r²SCAN predicts that MgCd2ZnO4 (Cmmm) (remark: doubtful: it includes the strain energy of another functional's geometry) has a mixing energy relative to Cd₃ZnO₄ and Mg₃ZnO₄ in the Cmmm structure of 92.54 meV atom⁻¹.

HSE06 predicts that Mg2CdZnO4 (Cmmm) (remark: doubtful: it includes the strain energy of another functional's geometry) has a mixing energy relative to Cd₃ZnO₄ and Mg₃ZnO₄ in the Cmmm structure of 57.15 meV atom⁻¹.